{"formula": "InB4PSbAs3", "sg": "#1", "xc": "optB86b-vdW", "remark": "doubtful: it includes the strain energy of another functional's geometry", "E_mix (ref. InB4PSb4 and InB4PAs4, both I-4) [meV atom⁻¹]": 18.02}